Formula & System & Theory & Length of the I–Al bond [Å] \\
\hline
gaseous aluminium triiodide (AlI3) & I atom (bonded to Al; one of 3 alike), isolated molecule & r²SCAN+rVV10 & 2.45 \\